Relaxed structures from a DFT study of Mn on Si's site at the 90° Shockley partial in Si (Fd-3m)

They can include metastable forms and reference structures, such as a clean host or a free molecule. Learned potentials proposed many of the starting structures, and made any amorphous part.

The defect in the dipole's cell (MnSi575, charge +1, net moment 2.3 μB), relaxed in r2SCAN:
576
Lattice="18.8602 -18.9094 0.0129 21.0645 18.9094 -0.0214 0 0 15.3992" pbc="T T T"
Si 19.648 -16.151 0.017
Si 21.836 -15.35 0.018
Si 15.079 -12.995 0.012
Si 21.741 -12.991 0.013
Si 17.3 -12.202 0.015
Si 23.926 -12.161 0.011
Si 10.562 -9.857 0.012
Si 17.264 -9.837 0.011
Si 23.9 -9.818 0.008
Si 19.488 -9.055 0.01
Si 19.514 -6.695 0.011
Si 26.127 -6.695 0.001
Si 8.26 -5.89 0.009
Si 15.071 -5.895 0.004
Si 21.74 -5.909 0.008
Si 28.34 -5.926 0.023
Si 21.836 -3.552 0.01
Si 28.383 -3.58 0.031
Si 15.165 -3.529 0.004
Si 3.683 -2.762 0.02
Si 17.437 -2.757 0.005
Si 24.064 -2.767 0.002
Si 17.731 -0.407 0.014
Si 1.087 0.394 0.029
Si 19.967 0.396 -0.004
Si 20.245 2.747 0.008
Si 26.898 2.674 -0.009
Si 34.049 2.703 0.009
Si 7.34 2.788 0.001
Si 13.74 2.894 0.016
Mn 29.255 3.373 0.001
Si 22.491 3.541 0.009
Si 15.947 3.605 0.007
Si 36.251 3.55 0.002
Si 16.013 5.941 0.01
Si 22.611 5.9 0.006
Si 29.397 5.859 0.011
Si 31.635 6.649 -0.008
Si 18.223 6.71 0.004
Si 24.856 6.675 0.008
Si 24.89 9.041 0.004
Si 11.642 9.065 -0.009
Si 18.247 9.057 0.006
Si 13.849 9.828 0.025
Si 20.456 9.846 0
Si 27.126 9.82 0.015
Si 20.423 12.203 -0.003
Si 27.104 12.199 0.001
Si 16.022 12.941 -0.01
Si 22.633 12.991 -0.005
Si 22.538 15.351 -0.007
Si 18.11 16.131 -0.011
Si 3.351 -0.402 0.08
Si 7.629 0.424 0.071
Si 13.826 12.162 0.057
Si 30.598 -2.849 0.157
Si 13.345 0.611 0.262
Si 31.148 -0.605 0.658
Si 11.132 0.614 1.255
Si 33.348 -0.603 1.663
Si 11.717 -3.429 1.806
Si 10.576 2.866 1.759
Si 16.338 -16.146 1.943
Si 18.538 -15.345 1.944
Si 18.427 -12.988 1.938
Si 25.025 -12.96 1.922
Si 13.908 -12.252 1.936
Si 20.635 -12.198 1.936
Si 13.898 -9.86 1.929
Si 20.599 -9.841 1.933
Si 27.187 -9.818 1.907
Si 9.432 -9.052 1.939
Si 16.136 -9.062 1.938
Si 29.405 -9.092 1.926
Si 22.807 -9.042 1.934
Si 29.4 -6.771 1.933
Si 16.166 -6.686 1.941
Si 22.833 -6.691 1.933
Si 9.435 -6.645 1.928
Si 18.411 -5.909 1.937
Si 25.049 -5.908 1.926
Si 11.686 -5.829 1.868
Si 25.134 -3.556 1.927
Si 4.835 -3.54 1.949
Si 18.511 -3.544 1.942
Si 33.751 -2.893 1.929
Si 20.76 -2.755 1.932
Si 14.053 -2.703 1.908
Si 21.03 -0.403 1.918
Si 27.594 -0.417 1.874
Si 23.296 0.385 1.868
Si 37.717 0.402 1.915
Si 23.569 2.738 1.942
Si 4.079 2.758 1.933
Si 16.958 2.755 1.939
Si 32.772 3.392 1.926
Si 19.182 3.545 1.937
Si 25.842 3.481 1.931
Si 6.23 3.606 1.904
Si 12.709 3.729 1.921
Si 32.735 5.805 1.918
Si 19.293 5.901 1.932
Si 25.977 5.854 1.92
Si 12.733 6.037 1.931
Si 14.947 6.74 1.935
Si 21.518 6.695 1.931
Si 8.343 6.769 1.862
Si 28.267 9.017 1.934
Si 14.952 9.069 1.947
Si 21.554 9.056 1.929
Si 17.153 9.847 1.931
Si 23.78 9.842 1.927
Si 17.117 12.191 1.929
Si 23.756 12.207 1.924
Si 19.311 12.986 1.923
Si 25.98 13.002 1.926
Si 19.213 15.338 1.916
Si 21.401 16.14 1.916
Si 21.086 18.5 1.926
Si 31.594 -6.007 2.02
Si 27.35 -2.778 1.954
Si 7.058 -2.711 1.955
Si 14.524 -0.375 2.01
Si 4.481 0.41 2
Si 16.741 0.4 1.963
Si 30.451 2.652 2.027
Si 28.247 6.605 1.953
Si 31.575 -3.682 2.089
Si 6.793 -0.344 2.106
Si 29.799 0.349 2.299
Si 11.23 -0.345 3.461
Si 34.26 0.339 3.679
Si 9.469 3.683 3.694
Si 26.091 -9.067 3.839
Si 12.777 -9.034 3.845
Si 12.791 -6.635 3.824
Si 24.071 -2.759 3.849
Si 10.657 -2.652 3.753
Si 24.287 -0.404 3.824
Si 36.571 -0.417 3.785
Si 1.107 0.402 3.847
Si 26.505 0.371 3.776
Si 34.008 2.706 3.831
Si 13.68 2.782 3.828
Si 36.228 3.534 3.837
Si 9.449 6.008 3.764
Si 31.611 6.63 3.849
Si 24.874 6.679 3.844
Si 24.909 9.054 3.847
Si 20.414 12.193 3.849
Si 27.148 12.244 3.845
Si 22.622 12.981 3.847
Si 22.52 15.339 3.841
Si 18.11 16.145 3.838
Si 19.654 -16.148 3.869
Si 21.84 -15.344 3.87
Si 15.071 -13.009 3.857
Si 21.737 -12.992 3.862
Si 17.294 -12.213 3.86
Si 23.929 -12.194 3.857
Si 10.549 -9.876 3.861
Si 17.265 -9.847 3.858
Si 23.891 -9.85 3.855
Si 19.489 -9.06 3.857
Si 19.52 -6.699 3.857
Si 26.093 -6.739 3.85
Si 28.308 -6.033 3.853
Si 15.052 -5.872 3.863
Si 21.744 -5.905 3.856
Si 8.323 -5.811 3.862
Si 28.326 -3.724 3.861
Si 34.817 -3.609 3.881
Si 15.123 -3.495 3.87
Si 21.845 -3.549 3.853
Si 8.311 -3.395 3.853
Si 3.658 -2.771 3.864
Si 17.414 -2.745 3.868
Si 3.338 -0.41 3.87
Si 17.713 -0.395 3.925
Si 13.426 0.424 3.902
Si 19.982 0.393 3.877
Si 20.248 2.747 3.866
Si 26.972 2.699 3.866
Si 7.296 2.89 3.855
Si 22.49 3.538 3.863
Si 15.895 3.554 3.859
Si 29.358 5.816 3.909
Si 15.99 5.907 3.861
Si 22.624 5.902 3.851
Si 18.205 6.687 3.855
Si 11.641 6.775 3.852
Si 18.236 9.039 3.852
Si 11.637 9.095 3.859
Si 13.855 9.82 3.878
Si 20.445 9.836 3.853
Si 27.15 9.849 3.854
Si 13.839 12.144 3.911
Si 16.02 12.957 3.863
Si 30.461 -2.862 4.019
Si 29.322 3.417 3.957
Si 7.703 0.6 4.122
Si 29.897 -0.609 4.524
Si 9.906 0.605 5.123
Si 27.685 -0.609 5.523
Si 10.443 2.85 5.627
Si 11.707 -3.438 5.738
Si 33.414 -0.427 5.712
Si 37.702 0.395 5.704
Si 8.358 6.75 5.714
Si 21.106 18.508 5.743
Si 16.309 -16.155 5.787
Si 18.518 -15.357 5.792
Si 18.417 -12.997 5.789
Si 25.025 -12.945 5.795
Si 13.943 -12.207 5.781
Si 20.626 -12.208 5.787
Si 20.589 -9.851 5.785
Si 13.916 -9.832 5.769
Si 27.194 -9.827 5.76
Si 9.43 -9.053 5.787
Si 22.797 -9.059 5.779
Si 29.4 -9.06 5.794
Si 16.151 -9.049 5.78
Si 9.434 -6.651 5.784
Si 16.18 -6.681 5.777
Si 22.817 -6.712 5.782
Si 29.395 -6.737 5.802
Si 31.599 -5.992 5.842
Si 18.424 -5.906 5.78
Si 25.027 -5.941 5.776
Si 11.68 -5.835 5.762
Si 4.82 -3.558 5.779
Si 25.087 -3.605 5.779
Si 18.529 -3.546 5.78
Si 27.297 -2.892 5.769
Si 20.779 -2.752 5.78
Si 33.703 -2.79 5.782
Si 7.029 -2.714 5.769
Si 14.013 -2.698 5.818
Si 21.06 -0.401 5.792
Si 4.321 0.404 5.821
Si 16.58 0.405 5.848
Si 23.299 0.402 5.774
Si 16.942 2.749 5.789
Si 4.085 2.769 5.781
Si 23.596 2.752 5.783
Si 19.173 3.538 5.785
Si 25.875 3.523 5.783
Si 32.861 3.509 5.78
Si 6.242 3.628 5.799
Si 12.653 3.585 5.753
Si 12.7 5.93 5.763
Si 19.292 5.898 5.78
Si 25.973 5.889 5.779
Si 32.786 5.881 5.772
Si 14.912 6.698 5.785
Si 21.521 6.686 5.776
Si 28.23 6.657 5.807
Si 14.934 9.039 5.8
Si 21.555 9.047 5.776
Si 28.26 9.043 5.786
Si 17.143 9.817 5.777
Si 23.782 9.829 5.774
Si 17.12 12.16 5.774
Si 23.752 12.195 5.769
Si 19.306 12.986 5.772
Si 25.974 12.986 5.769
Si 19.215 15.345 5.766
Si 21.406 16.144 5.767
Si 31.574 -3.667 5.897
Si 6.528 -0.379 5.882
Si 14.259 -0.336 5.948
Si 30.635 2.682 5.888
Si 31.228 0.374 6.169
Si 9.812 -0.376 7.308
Si 26.774 0.334 7.543
Si 10.407 -2.684 7.595
Si 24.45 -0.408 7.642
Si 34.518 0.373 7.599
Si 9.464 3.675 7.586
Si 9.441 5.998 7.641
Si 19.653 -16.151 7.713
Si 21.84 -15.349 7.716
Si 15.075 -12.995 7.711
Si 21.742 -12.99 7.712
Si 17.297 -12.202 7.714
Si 23.927 -12.161 7.711
Si 10.551 -9.867 7.715
Si 17.264 -9.836 7.711
Si 23.901 -9.818 7.708
Si 12.786 -9.054 7.695
Si 19.489 -9.052 7.71
Si 26.108 -9.035 7.685
Si 12.814 -6.669 7.673
Si 19.519 -6.69 7.711
Si 26.128 -6.695 7.701
Si 8.26 -5.888 7.708
Si 15.069 -5.898 7.704
Si 21.747 -5.901 7.708
Si 28.34 -5.926 7.723
Si 28.383 -3.58 7.732
Si 34.805 -3.63 7.684
Si 8.185 -3.515 7.697
Si 15.165 -3.531 7.704
Si 21.852 -3.54 7.709
Si 3.683 -2.763 7.719
Si 17.438 -2.757 7.704
Si 24.086 -2.751 7.702
Si 17.734 -0.407 7.713
Si 36.727 -0.41 7.661
Si 1.088 0.394 7.728
Si 19.972 0.397 7.696
Si 20.256 2.747 7.708
Si 27.023 2.695 7.675
Si 34.017 2.707 7.71
Si 7.341 2.788 7.7
Si 13.735 2.894 7.716
Si 22.508 3.541 7.709
Si 36.23 3.549 7.701
Si 15.941 3.607 7.707
Si 29.364 5.828 7.722
Si 16.012 5.942 7.71
Si 22.618 5.9 7.706
Si 31.611 6.641 7.697
Si 11.644 6.743 7.682
Si 18.223 6.711 7.704
Si 24.864 6.672 7.708
Si 24.894 9.04 7.704
Si 11.641 9.066 7.691
Si 18.247 9.058 7.706
Si 13.846 9.831 7.724
Si 20.455 9.848 7.699
Si 27.13 9.822 7.713
Si 20.422 12.204 7.696
Si 27.105 12.198 7.7
Si 16.02 12.944 7.689
Si 22.633 12.991 7.695
Si 22.538 15.351 7.692
Si 18.104 16.134 7.688
Si 3.352 -0.403 7.78
Si 7.63 0.424 7.771
Si 29.333 3.434 7.758
Si 13.823 12.166 7.758
Si 30.595 -2.845 7.859
Si 13.343 0.611 7.962
Si 31.132 -0.6 8.364
Si 11.131 0.615 8.955
Si 33.342 -0.601 9.36
Si 11.717 -3.427 9.504
Si 10.574 2.866 9.46
Si 16.345 -16.146 9.628
Si 18.543 -15.344 9.636
Si 18.43 -12.987 9.634
Si 25.026 -12.96 9.622
Si 13.902 -12.254 9.635
Si 20.636 -12.197 9.634
Si 13.895 -9.862 9.627
Si 20.601 -9.839 9.631
Si 27.187 -9.818 9.607
Si 16.135 -9.062 9.637
Si 29.405 -9.09 9.627
Si 9.432 -9.045 9.641
Si 22.809 -9.04 9.633
Si 29.399 -6.77 9.635
Si 16.166 -6.685 9.64
Si 22.836 -6.689 9.632
Si 9.436 -6.641 9.629
Si 18.413 -5.907 9.636
Si 25.051 -5.906 9.626
Si 11.686 -5.826 9.567
Si 25.14 -3.554 9.63
Si 4.835 -3.54 9.648
Si 18.516 -3.542 9.64
Si 33.747 -2.892 9.628
Si 20.766 -2.752 9.63
Si 14.053 -2.703 9.607
Si 21.042 -0.399 9.614
Si 27.608 -0.423 9.589
Si 23.314 0.39 9.566
Si 37.716 0.402 9.611
Si 23.617 2.739 9.624
Si 4.081 2.758 9.632
Si 16.956 2.755 9.634
Si 32.739 3.388 9.632
Si 19.179 3.546 9.628
Si 25.917 3.487 9.63
Si 6.231 3.606 9.604
Si 12.706 3.73 9.622
Si 32.726 5.802 9.618
Si 19.294 5.901 9.629
Si 25.989 5.864 9.626
Si 12.732 6.038 9.631
Si 14.946 6.742 9.634
Si 21.519 6.695 9.628
Si 8.344 6.769 9.562
Si 28.268 9.025 9.637
Si 14.951 9.07 9.645
Si 21.555 9.056 9.627
Si 17.152 9.848 9.629
Si 23.781 9.841 9.625
Si 17.117 12.192 9.627
Si 23.757 12.207 9.623
Si 19.311 12.987 9.622
Si 25.98 13.002 9.625
Si 19.212 15.339 9.613
Si 21.4 16.14 9.614
Si 21.086 18.499 9.623
Si 31.592 -6.002 9.722
Si 27.356 -2.78 9.66
Si 7.059 -2.711 9.655
Si 14.524 -0.374 9.708
Si 4.482 0.41 9.699
Si 16.74 0.4 9.659
Si 28.251 6.625 9.661
Si 31.57 -3.676 9.794
Si 6.794 -0.344 9.806
Si 30.384 2.651 9.759
Si 29.805 0.345 10.033
Si 11.23 -0.344 11.161
Si 34.265 0.335 11.374
Si 9.467 3.683 11.395
Si 26.092 -9.066 11.539
Si 12.779 -9.032 11.544
Si 12.792 -6.633 11.522
Si 24.072 -2.757 11.55
Si 10.657 -2.652 11.452
Si 24.289 -0.402 11.527
Si 36.574 -0.419 11.482
Si 1.107 0.402 11.544
Si 26.508 0.372 11.482
Si 20.251 2.747 11.549
Si 34.038 2.704 11.499
Si 13.68 2.782 11.527
Si 22.495 3.539 11.534
Si 36.248 3.537 11.52
Si 22.624 5.902 11.548
Si 9.449 6.008 11.464
Si 24.873 6.679 11.547
Si 24.909 9.055 11.546
Si 20.414 12.193 11.547
Si 27.147 12.248 11.546
Si 22.622 12.981 11.545
Si 22.52 15.339 11.539
Si 18.112 16.144 11.537
Si 19.655 -16.148 11.565
Si 21.841 -15.344 11.568
Si 15.077 -13.007 11.551
Si 21.737 -12.992 11.56
Si 17.298 -12.21 11.557
Si 23.93 -12.194 11.556
Si 10.551 -9.873 11.56
Si 17.267 -9.845 11.556
Si 23.892 -9.849 11.555
Si 19.491 -9.059 11.556
Si 19.522 -6.698 11.556
Si 26.094 -6.738 11.551
Si 28.309 -6.031 11.556
Si 15.053 -5.871 11.562
Si 21.745 -5.903 11.555
Si 8.322 -5.809 11.562
Si 28.329 -3.722 11.568
Si 34.818 -3.61 11.577
Si 15.123 -3.494 11.568
Si 21.846 -3.547 11.552
Si 8.31 -3.393 11.553
Si 3.658 -2.771 11.563
Si 17.415 -2.744 11.565
Si 3.338 -0.41 11.569
Si 17.714 -0.394 11.62
Si 13.426 0.424 11.6
Si 19.983 0.394 11.569
Si 26.978 2.7 11.605
Si 7.295 2.89 11.556
Si 15.895 3.554 11.556
Si 29.36 5.823 11.619
Si 15.99 5.907 11.559
Si 31.615 6.634 11.553
Si 18.205 6.688 11.552
Si 11.641 6.775 11.552
Si 18.236 9.039 11.551
Si 11.637 9.095 11.559
Si 13.855 9.82 11.578
Si 20.445 9.836 11.551
Si 27.148 9.855 11.552
Si 13.84 12.143 11.609
Si 16.02 12.957 11.561
Si 30.463 -2.854 11.731
Si 29.324 3.432 11.73
Si 7.703 0.6 11.822
Si 29.901 -0.599 12.248
Si 9.906 0.605 12.823
Si 27.678 -0.604 13.239
Si 10.444 2.85 13.327
Si 11.707 -3.438 13.437
Si 33.432 -0.436 13.411
Si 37.704 0.393 13.402
Si 8.357 6.749 13.414
Si 21.107 18.507 13.441
Si 16.315 -16.155 13.48
Si 18.521 -15.357 13.489
Si 18.418 -12.997 13.487
Si 25.024 -12.945 13.495
Si 13.957 -12.2 13.477
Si 20.627 -12.208 13.486
Si 20.589 -9.851 13.485
Si 13.923 -9.825 13.466
Si 27.194 -9.827 13.46
Si 9.43 -9.055 13.487
Si 22.797 -9.059 13.479
Si 29.4 -9.061 13.494
Si 16.156 -9.045 13.479
Si 9.433 -6.651 13.484
Si 16.181 -6.679 13.476
Si 22.816 -6.713 13.482
Si 29.397 -6.738 13.503
Si 31.602 -5.996 13.543
Si 18.424 -5.906 13.479
Si 25.026 -5.942 13.475
Si 11.68 -5.835 13.461
Si 4.819 -3.556 13.48
Si 25.083 -3.607 13.481
Si 18.526 -3.547 13.478
Si 27.292 -2.89 13.472
Si 20.774 -2.754 13.478
Si 33.71 -2.797 13.483
Si 7.028 -2.714 13.47
Si 14.014 -2.697 13.516
Si 21.05 -0.403 13.489
Si 4.32 0.404 13.521
Si 16.581 0.406 13.544
Si 23.283 0.4 13.471
Si 16.946 2.749 13.484
Si 4.082 2.769 13.481
Si 23.556 2.752 13.469
Si 19.178 3.538 13.475
Si 25.816 3.516 13.486
Si 32.948 3.515 13.453
Si 6.239 3.628 13.5
Si 12.655 3.584 13.454
Si 12.701 5.93 13.462
Si 19.292 5.898 13.477
Si 25.963 5.881 13.484
Si 32.806 5.887 13.465
Si 14.913 6.697 13.484
Si 21.519 6.686 13.474
Si 28.222 6.656 13.509
Si 14.935 9.037 13.499
Si 21.554 9.047 13.474
Si 28.255 9.048 13.487
Si 17.144 9.816 13.477
Si 23.78 9.83 13.472
Si 17.121 12.159 13.473
Si 23.751 12.196 13.468
Si 19.308 12.985 13.471
Si 25.973 12.987 13.47
Si 19.217 15.343 13.464
Si 21.407 16.143 13.465
Si 31.58 -3.673 13.597
Si 6.528 -0.378 13.582
Si 14.26 -0.336 13.646
Si 30.764 2.704 13.598
Si 31.256 0.375 13.879
Si 9.813 -0.377 15.008
Si 26.711 0.329 15.243
Si 10.407 -2.685 15.295
Si 24.415 -0.433 15.343
Si 34.531 0.367 15.301
Si 9.464 3.675 15.286
Si 9.441 5.998 15.341
Si 12.796 -9.047 15.394
Si 26.108 -9.035 15.385
Si 12.817 -6.663 15.373
Si 34.81 -3.633 15.385
Si 8.185 -3.515 15.397
Si 36.737 -0.413 15.362
Si 11.645 6.742 15.382
